amorphous In-Ga-Zn-O (In:Ga:Zn = 1:4:1), mean spectrum of 8 random O atoms, quenched sample no. 4, free of defects, convolved with a 1 eV broadening function, energies calibrated on the observed peak of ZnO by r2SCAN with a full core hole (remark: such values missed their lab check; a learned potential made the glass) -> E_onset (O K-edge, σ = 0.25 Mb) 532.23 eV, O K-edge XAS centroid (528–548 eV) 538.75 eV, E_peak (O K-edge XAS, peak 1 of 2) 534.2 eV, O K-edge absorption peak energy (2nd of 2 peaks) 537.9 eV
rutile magnesium fluoride in No. 136, Se substituting for F (Se_F) by HSE06 (remark: not checked against measurements) -> emission bandwidth at 300 K for hole capture by a center of charge -1 0.85 eV
wurtzite AlN in P63mc, Be on Al's site next to interstitial H, charge 0, atom: Be with 3 N at 1.72 Å and 3 Al at 2.59 Å, part of the defect by PBEsol ΔSCF on r2SCAN geometries (remark: such values missed their lab check, which had only other elements) -> Be 1s XPS chemical shift vs. Be on the Al site (q = -1) 0.81 eV
Si(111) with a full monolayer of OH groups in on-top sites, band of the bend of OH bonded to Hf and Si (2 modes per cell) at the reacting site after the step O-H* + HfCl4 → O-HfCl3* + HCl, in-plane cell area of 1.2 nm² by rev-vdW-DF2 (remark: an idealized termination; the product may have lower forms) -> intensity-weighted centroid of the harmonic frequencies 1013 cm-1
clean Au(100) surface after uptake of 0.7 I atoms/nm², reaction 1/2 I2(g) → I(surface), surface area of 1.34 nm² per cell by r2SCAN+rVV10 (remark: this method missed its lab check) -> mean energy of reaction for building up this coverage from zero -1.53 eV
a single Ta adatom on Rh(111) by RPBE (remark: the same calculation in r2SCAN+rVV10 missed its lab check on barriers) -> activation energy for adatom hopping along the easiest direction 0.385 eV
Si2H6* → SiH3SiH2* + H* over Si-terminated CoSi2(111) in the presence of 3.4 acetylacetonate (acac) per nm², 1.49 nm² cell, acac: acetylacetonate by optB88-vdW//rev-vdW-DF2 (remark: the same calculation in rev-vdW-DF2 missed its lab check on clean surfaces' barriers; the layer has a lower arrangement that the search missed; the surface itself rearranges; the layer rearranges into a higher form than its reference, and a lower one may exist) -> forward activation barrier from the adsorbed reactant 1.58 eV, E_a,app (from the gas-phase reactant) 1.20 eV
amorphous Ga-Zn oxide (Ga:Zn = 2:1), Ga atom (with a share of the trapped electrons; neighbours O at 1.89, 1.89 and 1.92 Å; nearest metal Ga at 2.51 Å; 1.46 Å from the defect) at an O vacancy (charge 0; the missing O was bonded to 2 Ga and 1 Zn; nearest metals Ga at 1.5 Å, Ga at 1.6 Å, Zn at 3.3 Å, Ga at 3.3 Å and Ga at 3.5 Å) by r2SCAN ΔSCF (remark: not checked against measurements; a learned potential made the glass) -> Ga 2p core-level binding energy shift relative to the Ga average in the defect-free film -0.66 eV
α-quartz silica, Ge–Sn defect pair (Ge_Si–Sn_Si), charge -1, spin 1/2, about C1 symmetry, nucleus: O with 1 Si at 1.58 Å and 1 Sn at 1.98 Å, 1.98 Å from the atom with the most spin by HSE06 (remark: a lower, rearranged state exists) -> atomic p spin population ρ_p (PAW sphere) 0.012 electrons
baddeleyite (zirconium dioxide), C–Si defect pair (C_O–Si_Zr), charge -1, spin 1/2, on the O site with 4 Zr at a mean 2.21 Å, about C1 symmetry, nucleus: Zr with 6 O at 2.04 to 2.30 Å and 1 C at 2.38 Å, 2.38 Å from the atom with the most spin by HSE06 (remark: this charge is never the stable one; the isotropic part lacks core polarization) -> axial hyperfine parameter b of ⁹¹Zr (defined by A∥ = a + 2b) -11.0 MHz
bare (100)-oriented germanium surface with asymmetric dimers in a primitive (2×2) pattern, C atom (bonded to O and Co; one of 5 alike) of intact adsorbed dicobalt hexacarbonyl tert-butylacetylene, at a coverage of 0.78/nm² by r2SCAN on r2SCAN+rVV10 geometries (remark: partly dissociated, with a bond stretched by over 18%; less sure, as electrons probably drifted into a level that the hole pulls down) -> QTAIM charge of C in the presence of the core hole, including the hole's charge 0.45 e, Bader electrons gained by the adsorbate upon core-hole creation (overestimates the charge transfer) 0.36
beta-Ga2O3 in C2/m, F on O's site next to Ti on Ga's site, charge +1, spin 1/2, on the O site with 3 Ga at a mean 1.91 Å and the Ga site with 6 O at a mean 2.00 Å, about C1 symmetry, nucleus: Ga with 6 O at 1.93 to 2.09 Å, 3.03 Å from the atom with the most spin by r2SCAN on HSE06 geometries (remark: the isotropic part lacks core polarization; in a test radical the isotropic part was over 25% off the all-electron value) -> gallium-69 contact hyperfine constant 202 MHz, anisotropic part (A∥ − a_iso)/2 of the ⁶⁹Ga hyperfine interaction 1.47 MHz
β-Si3N4(0001) with surface Si-H and NH densities of 6.0 and 6.0 nm⁻², etch step (*N)2(*NH)SiH + HF(g) + H2O(g) → (*N)2SiHF···*NH2 + H2O(g) (HF adding across the Si-N back bond (to *NH), with H2O as the proton's relay), simulation cell of 1.50 nm² by transition-state theory on HSE06-D3(BJ)//r2SCAN+rVV10 (remark: r2SCAN+rVV10 missed its lab check on barriers; a lower path may exist) -> log₁₀[k(25 °C)/s⁻¹] for reaction from the adsorbed complex -8.6, log₁₀[k(250 °C)/s⁻¹] for reaction from the adsorbed complex -0.2, log₁₀[k(600 °C)/s⁻¹] for reaction from the adsorbed complex 4.2
reaction ZrCl4(g) + 13/6 [AlI3]2(g) + 13/2 H2(g) → ZrAl3(s) + 4/3 AlCl3(g) + 13 HI(g) by rev-vdW-DF2 (remark: this method missed its lab check, putting depositions too far uphill) -> ΔE_elec of reaction 13.47 eV, ΔG at 200 °C with each gas at 1 bar 9.73 eV, ΔG at 300 °C with each gas at 1 bar 9.05 eV, ΔG at 400 °C with each gas at 1 bar 8.38 eV
RuCl2(CO)3* → RuCl(CO)3* + Cl* over Al-terminated RuAl(100) in the presence of 5.6 CH3 per nm², in-plane cell area 1.07 nm² by RPBE//rev-vdW-DF2 (remark: the layer rearranges into a higher form than its reference, and a lower one may exist) -> forward activation barrier from the adsorbed reactant 0.77 eV
amorphous InGaZnO4 slab bearing 6.9 OH per square nanometer of surface, band of the bend of NH bonded to C and Si (mixed with the antisymmetric deformation of CH3 bonded to C; the higher in wavenumber of 2 such; one mode per cell) at the reacting site before the step O-H* + O-SiH2(NHtBu)* → (O)2SiH2* + tBuNH2 (earlier: SiH2(NHtBu)2 binds at O-H and loses NHtBu as tBuNH2), in-plane cell area of 1.2 nm² by r2SCAN+rVV10 (remark: such values missed their lab check in r2SCAN+rVV10; one small patch, and a learned potential made the glass) -> harmonic frequency 1437 cm-1
the aqueous cleavage of the Si-N bond of Si(NH2)2(OH)-N(SiH3)2 (a cluster model of silicon nitride) by HF with H3PO4, 3 further explicit waters, etchant at 1 mol/L, its parts already together, associative path by PBE0-D3(BJ)/SMD//B3LYP-D4 (remark: this method missed its lab check; in ωB97M-V/SMD it lies below a neighboring minimum, so is no barrier from that side) -> relative Gibbs energy of TS1 (Si-O formation, 25 °C, separated reactants taken as zero) -3.0 kJ/mol
the aqueous cleavage of the Ge-Ge bond of GeH2(GeH3)-GeH3 (a cluster model of germanium) by HF2⁻, 4 further explicit waters, etchant at 1 mol/L, direct path with no adduct by LC-ωPBE-D3(BJ)/SMD//B3LYP-D4 (remark: this method missed its lab check; the vibrations don't confirm a saddle) -> TS2 free energy referenced to the free reactants (H-transfer step, T = 25 °C) 157.1 kJ/mol
α-PbO2-type TiO2 supercell of 16 formula units with 2 Ti replaced by Ga and another 1 by Mo, lowest-energy configuration found, zero stress, space group P1 by r2SCAN+rVV10 (remark: not checked against measurements; the α-PbO2-type cell's phonons weren't tested) -> mean distance between molybdenum and its coordinating neighbours 1.882 Å, effective number of neighbours coordinating molybdenum 5.4, mean distance between titanium and its coordinating neighbours 1.937 Å, effective number of neighbours coordinating titanium 5.5, mean distance between gallium and its coordinating neighbours 1.971 Å, effective number of neighbours coordinating gallium 5.8
hafnium silicate in No. 141, Si antisite on the Hf site (Si_Hf), μ_tot(q = 0) = 0 μB, μ_tot(q = -1) = 1 μB by DD-r2SCAN (remark: other motions may carry the capture; such barriers missed their lab check, and real ones can be far lower) -> nonradiative hole capture barrier in the Marcus approximation, charge state -1 before capture 1.34 eV
monoclinic HfO2(-111) ALD starting surface with 2.3 terminal hydroxyls and 2.3 bridging hydroxyls (OH) per nm², reaction O-SiH2(NEt2)* + H2O → O-SiH2(OH)* + HNEt2 (co-reactant's ligand exchange; following O-H* + SiH2(NEt2)2 → O-SiH2(NEt2)* + HNEt2; the grafted Si is bonded to one O of the surface), A = 1.31 nm² per surface cell by r2SCAN+rVV10 (remark: not checked against measurements) -> adsorption energy before reaction, E(adsorbed) − E(separated) -1.40 eV, reaction energy from separated reactants to separated products -0.46 eV, energy change from the separated reactants to the separated products, at the energetically preferred site found -0.70 eV
reduction of aqueous [WO2Cl(OH)(H2O)2] by one electron and one H⁺ to give [WOCl(OH)2(H2O)2] by ωB97M-V/SMD//B3LYP-D4 with no outer waters (remark: this method missed its lab check; the method's mean absolute error on like measurements is 0.49 V) -> standard electrode potential vs SHE -0.20 V
a-Ga-Zn-O (cation ratio Ga:Zn = 1:1), H atom (neighbours Zn at 1.54 Å (which has 2 O), Zn at 1.79 Å (4 O); nearest O at 2.26 and 2.61 Å) at an O vacancy holding one H (charge +1; as H on metal; the missing O was bonded to 1 Ga and 3 Zn; nearest metals Zn at 2.0 Å, Zn at 2.0 Å, Ga at 2.1 Å, Zn at 2.1 Å and Ga at 3.2 Å) by HSE06 on r2SCAN geometries (remark: such values missed their lab check, which had only other elements; a learned potential made the glass) -> ²H quadrupolar coupling constant (C_Q) 0.101 MHz, EFG tensor asymmetry 0.05
thermal ALD of Mo on Mo(111) from MoCl4, then HCOOH, doses: 10 Pa for 2 s then 100 Pa for 10 s, with 5 s purges by a mean-field microkinetic model on rev-vdW-DF2 (worse than guessing on published processes) (remark: this model missed its lab check; saturation is unsure, as dense layers rebuild the surface; no growth of Mo, with solid MoCl2 favoured; that may be false, as this functional puts deposition too far uphill) -> net growth per cycle (GPC) of Mo at 100 °C 0.00 atoms/nm²
C on O's site with added H near the interface of amorphous HfO2 on amorphous InGaZn4O7, 0.2 Å into the amorphous HfO2 from interface 1 by r2SCAN (remark: one site in one model; shallow levels aren't counted; the passivant doesn't stay bonded at the defect; includes a wider rearrangement of the stack) -> stable charge state at the a-InGaZn4O7 VBM 7 e, stable charge state at the CBM of amorphous InGaZn4O7 5 e
aqueous SiF3-OSiH3 + F⁻ reaction (Si–O cleavage, SiO2 cluster model), associative alternative to the lowest reaction path identified, at 1 M etchant with 3 more explicit waters by LC-ωPBE-D3(BJ)/SMD//B3LYP-D4 (remark: this method missed its lab check; rough, as a constrained structure stands in for a saddle) -> largest free energy barrier at 25 °C measured from the reactants or any preceding minimum 39.1 kJ/mol
gallium nitride, Mn–Li defect pair (Mn_Ga–Li_i), minimum-energy configuration at every charge state by r2SCAN (remark: the pair may not be bound; not checked against measurements) -> lowest diagonal component of the elastic dipole tensor in its principal axes, for charge state +2 and a Fermi level at the valence band edge (positive if it swells the crystal) 1.0 eV, middle of the three eigenvalues of the elastic dipole P, charge state q = +2, Fermi level pinned at the VBM, P > 0 for expansion 8.0 eV, P_1 in the +2 charge state for E_F = E_v (elastic dipole principal values ordered P_1 ≥ P_2 ≥ P_3, positive for dilatation of the crystal) 12.6 eV
reaction Ir(MeCp)(chd)* → Ir(MeCp)* + chd* on Ir(111) precovered with 5.6 CO per nm², 1.61 nm² cell, chd: 1,3-cyclohexadiene by harmonic transition-state theory on rev-vdW-DF2 (remark: this method missed its lab check on clean surfaces' barriers; includes a transfer of charge that depends on the cell, and is probably overstated; DFT didn't follow the whole path; may be too fast, as any rise to the separated fragments isn't counted) -> 200 °C forward rate constant, log10(k/s⁻¹) 4.2, 300 °C forward rate constant, log10(k/s⁻¹) 5.6, 400 °C forward rate constant, log10(k/s⁻¹) 6.5
a-In2O3, one H2O molecule, lowest-energy site in one cell, centered 1.82 Å from the nearest atom of the pristine glass, shortest contact H–O 1.30 Å by r2SCAN on r2SCAN+rVV10 geometries (remark: not checked against measurements; a learned potential made the glass; for the intact gas, which may also react with the glass; a lower site may be missing) -> binding energy of the dissolved species in the host (free gas as zero, negative if bound) 0.23 eV
transition state of the gas-phase abstraction Co(tmeda)Cl2 + OH → Co(CH3N(CH2)CH2CH2N(CH3)CH3)Cl2 + H2O, triplet path; tmeda: tetramethylethylenediamine by ωB97X-D3(BJ) (remark: spin-contaminated) -> r_C–H (breaking bond) 1.18 Å, Mayer bond order (MBO) of the C–H bond being broken 0.76, bond-forming O···H distance 1.51 Å, Mayer's bond order for the nascent oxygen-hydrogen bond 0.21
pristine (010) facet of Pnma NiSi (smallest lattice constant b), surface Ni atom (bonded to 4 Si, and to I and Hf of the adsorbate; 0.3 Å above the adsorbate-free surface's top heavy atom) beside intact adsorbed HfI4, at a coverage of 0.89/nm² by r2SCAN+rVV10 (remark: the thin slab distorts; the surface is metastable, as it has a lower form; partly dissociated, with a bond stretched by over 18%; at best metastable, as a reacted form is lower) -> shortest Ni–Si bond length 2.27 Å, longest Ni–Si bond length 2.36 Å, d(Ni–I_ads) 2.62 Å, d(Ni–Hf_ads) 2.80 Å
a-ZrO2/a-Al2O3 stack, Zr atom (bonded to 6 O at 2.08 to 2.22 Å and 1 H at 2.15 Å; bonded to the added H; 4.8 Å into the amorphous ZrO2 from the interface) at interstitial H (charge -1; 4.0 Å into the amorphous ZrO2 from the interface) in a stack by HSE06 ΔSCF (remark: atoms' shifts narrowly missed their lab check; one small model of the interface; includes a wider rearrangement of the stack) -> Zr 3d chemical shift relative to the same atom in the absence of the defect -0.24 eV